Calculated properties

Within DFT (PBEsol), Ba2Sc2Sn2O in I4/mmm, tetragonal (remark: doubtful) is found to have a refractive index n (λ = 589 nm) of 2.768.

Ga2B3N3P2 in I-4m2, tetragonal was studied in r2SCAN meta-GGA (remark: doubtful), where its refractive index n (λ = 589 nm) equals 2.502 and its k at 589 nm equals 0.365.

Within DFT (PBEsol), MgSnTe2 in P4/nmm (remark: doubtful) is found to have a refractive index n (λ = 589 nm) of 4.014.

Within TM, CuPdCo2O4 in P2/m, monoclinic (remark: doubtful) is found to have a refractive index n (λ = 589 nm) of 2.961.

VZrCN in P4mm (on the lattice of TiZrCN) was studied in r2SCAN meta-GGA, where its refractive index n (λ = 589 nm) equals 2.782, its refractive index n (λ = 193 nm) equals 2.019 and its k at 193 nm equals 1.884.

Ti2Ru2In in P4/mbm, tetragonal was studied in DFT (PBEsol) (remark: doubtful: two programs disagree under PBEsol), where its refractive index n (λ = 589 nm) equals 3.337.

TaCoNi2 in Amm2, orthorhombic ((001) plane strained biaxially by +3%) was studied in r2SCAN meta-GGA (remark: doubtful: two programs disagree under PBEsol), where its refractive index n (λ = 589 nm) equals 4.756, its k at 589 nm equals 3.863 and its k at 193 nm equals 2.442.

TiZrCN in P4mm, tetragonal was studied in DFT (PBEsol), where its refractive index n (λ = 589 nm) equals 2.435, its refractive index n (λ = 193 nm) equals 2.013 and its k at 193 nm equals 1.863.